First-principles data

lithium rhodium antimonide Li₂RhSb [F4̄3m] by rev-vdW-DF2 → stiffness matrix element C44 55.25 GPa, VRH Poisson's ratio 0.354, speed of sound (longitudinal, polycrystalline) 4.261 km/s, transverse acoustic velocity vT in polycrystalline form 2.027 km/s, θD^el 270.1 K
RhIn2 [Fm-3m] by LDA → stiffness matrix element C44 32.90 GPa, VRH Poisson's ratio 0.375, speed of sound (longitudinal, polycrystalline) 4.198 km/s, transverse acoustic velocity vT in polycrystalline form 1.877 km/s, θD^el 231.9 K
intermetallic Nb₂FeNiSn₂ [I4̄2d] by PET-OMat-S (machine-learned potential) → stiffness matrix element C44 59.65 GPa, VRH Poisson's ratio 0.288, speed of sound (longitudinal, polycrystalline) 5.422 km/s, transverse acoustic velocity vT in polycrystalline form 2.960 km/s, θD^el 375.5 K
SrNb₂Si₂C [P4/mmm] by MACE-MPA-0 (machine-learned potential) → stiffness matrix element C44 45.34 GPa, VRH Poisson's ratio 0.293, speed of sound (longitudinal, polycrystalline) 6.069 km/s, transverse acoustic velocity vT in polycrystalline form 3.282 km/s, θD^el 417.5 K
intermetallic Ta₂PtAl₃ [P6₃/mmc] by SevenNet-l3i5 (machine-learned potential) → stiffness matrix element C44 46.08 GPa, VRH Poisson's ratio 0.371, speed of sound (longitudinal, polycrystalline) 4.785 km/s, transverse acoustic velocity vT in polycrystalline form 2.165 km/s, θD^el 290.0 K
gallium aluminum antimonide GaAl₂Sb₃ [P3m1] by PET-OMAD-S (machine-learned potential) → stiffness matrix element C44 24.23 GPa, VRH Poisson's ratio 0.257, empirically estimated Vickers hardness 4.196 GPa, speed of sound (longitudinal, polycrystalline) 4.262 km/s, transverse acoustic velocity vT in polycrystalline form 2.437 km/s, θD^el 262.6 K
yttrium scandium indium nitride Y₃Sc₂In₂N₇ [R3̄m] by PET-MAD-S 1.6 (machine-learned potential) → stiffness matrix element C44 90.17 GPa, VRH Poisson's ratio 0.243, speed of sound (longitudinal, polycrystalline) 7.063 km/s, transverse acoustic velocity vT in polycrystalline form 4.116 km/s, θD^el 576.9 K
MnWF6 [R-3] by PET-OMat-S (machine-learned potential) → stiffness matrix element C44 17.40 GPa, VRH Poisson's ratio 0.119, speed of sound (longitudinal, polycrystalline) 2.643 km/s, transverse acoustic velocity vT in polycrystalline form 1.738 km/s, θD^el 221.8 K
intermetallic MnCo₅ [P6̄2m] by MEAM (force field) → stiffness matrix element C44 65.43 GPa, VRH Poisson's ratio 0.327, speed of sound (longitudinal, polycrystalline) 5.777 km/s, transverse acoustic velocity vT in polycrystalline form 2.929 km/s, θD^el 438.0 K
HgSnCl6 [R-3] by SevenNet-l3i5 (machine-learned potential) → stiffness matrix element C44 5.12 GPa, VRH Poisson's ratio 0.372, speed of sound (longitudinal, polycrystalline) 2.692 km/s, transverse acoustic velocity vT in polycrystalline form 1.216 km/s, θD^el 136.9 K
ordered CaAuAs₀.₅P₀.₅ [P3m1] by GGA-PBEsol → stiffness matrix element C44 28.57 GPa, VRH Poisson's ratio 0.280, speed of sound (longitudinal, polycrystalline) 3.944 km/s, transverse acoustic velocity vT in polycrystalline form 2.181 km/s, θD^el 262.1 K
intermetallic AuInBi [P6₃mc] by PET-OMat-S (machine-learned potential) → stiffness matrix element C44 9.24 GPa, VRH Poisson's ratio 0.397, speed of sound (longitudinal, polycrystalline) 2.508 km/s, transverse acoustic velocity vT in polycrystalline form 1.035 km/s, θD^el 115.2 K
intermetallic BaAg₂Ga₃ [P6/mmm] by GGA-PBEsol → stiffness matrix element C44 36.33 GPa, free-carrier plasma energy averaged over all directions 5.821 eV, Drude ħω_p (ab-plane component) 5.744 eV, ħω_p,c 5.973 eV, ρ0λ averaged over transport directions 13.01 10⁻¹⁶ Ω m², ab-plane ρ × λ 13.04 10⁻¹⁶ Ω m²
Cs₂ZnGeTe₄ [I4̄2m] by PET-OMat-S (machine-learned potential) → stiffness matrix element C44 5.48 GPa, VRH Poisson's ratio 0.286, speed of sound (longitudinal, polycrystalline) 2.307 km/s, transverse acoustic velocity vT in polycrystalline form 1.262 km/s, θD^el 123.3 K
GaAl₂B₂N₅ [R3m] by PET-MAD-S 1.6 (machine-learned potential) → stiffness matrix element C44 122.7 GPa, VRH Poisson's ratio 0.277, empirically estimated Vickers hardness 19.26 GPa, speed of sound (longitudinal, polycrystalline) 10.07 km/s, transverse acoustic velocity vT in polycrystalline form 5.596 km/s, θD^el 899.4 K
intermetallic ZrTaNb₂ [Fm3̄m] by GGA-PBEsol → stiffness matrix element C44 25.02 GPa, free-carrier plasma energy averaged over all directions 7.946 eV, ρ0λ averaged over transport directions 4.219 10⁻¹⁶ Ω m², VRH Poisson's ratio 0.410, speed of sound (longitudinal, polycrystalline) 4.432 km/s, transverse acoustic velocity vT in polycrystalline form 1.731 km/s